DFT results

r²SCAN+rVV10 run on superlattice of alternating (110) layers of perovskite BaTiO3 and BaZrO3, 2 and 2 cation planes in turn, stress-free, space group Pma2 (remark: not checked against measurements) finished: mean bond length of Ba = 2.896 Å, shortest bond of Ba = 2.766 Å, effective coordination number of Ba = 11.8, largest displacement of Ba from its ideal site = 0.12 Å, mean bond length of Ti = 1.945 Å, shortest bond of Ti = 1.814 Å
r²SCAN+rVV10 run on perovskite BaZrO3 supercell of 8 formula units with 2 Zr replaced by Er and 1 O removed, lowest arrangement found, stress-free, space group Pmm2 (remark: not checked against measurements) finished: mean bond length of Ba = 2.942 Å, shortest bond of Ba = 2.763 Å, effective coordination number of Ba = 10.8, largest displacement of Ba from its ideal site = 0.11 Å, mean bond length of Zr = 2.104 Å, shortest bond of Zr = 2.074 Å